We ran r2SCAN on trigonal TaNiAs₂ (P3̄m1) and found that its mean atoms-in-molecules (AIM) charge on Ta is 1.35 e, its mean atoms-in-molecules (AIM) charge on Ni is 0.13 e and its mean atoms-in-molecules (AIM) charge on As is -0.74 e.